Computed values

IrO2 (iridium dioxide) (space group P42/mnm, #136), (001)-oriented surface, t_film = 6.3 Å; DFT-PBEsol; γ_surf: 2.59 J/m²
Pb5S4Se(010) surface (space group Immm, #71), t_film = 8.9 Å; DFT-PBEsol; γ_surf: 0.29 J/m²
YSc2N3 (space group Immm), (010) surface, 4.7 Å film; SevenNet-0 (machine-learned potential); γ_surf: 1.03 J/m²
Co2GaAl(110) surface (space group P4/mmm, #123), t_film = 8.0 Å; revPBE (remark: doubtful: it includes the strain energy of another functional's geometry); γ_surf: 1.55 J/m²
CsCl-type LuAu(110) surface, t_film = 12.3 Å; PET-OMat-S (machine-learned potential); γ_surf: 0.96 J/m²
Ni3Sn4(001) surface (space group C2/m, #12), t_film = 10.2 Å; DFT (LDA) (remark: doubtful: it includes the strain energy of another functional's geometry); γ_surf: 1.13 J/m²
PdNiGeSi(010) surface (space group Pmc21, #26), t_film = 11.8 Å; DFT (LDA); γ_surf: 1.92 J/m²
MoAl12(001) surface (space group Im-3, #204), t_film = 7.6 Å; DFT-PBE; γ_surf: 1.13 J/m²